Computed values

compound & symmetry & system & method & specific surface energy [J/m²] \\
\hline
Mn5Fe5Ga2 & Cm & (100) surface & r2SCAN meta-GGA & 1.7 \\
Ba$_{2}$SiSe$_{2}$S$_{2}$(10$\bar{1}$) slab & P2$_{1}$/m, #11 & - & r²SCAN+rVV10 & 0.4 \\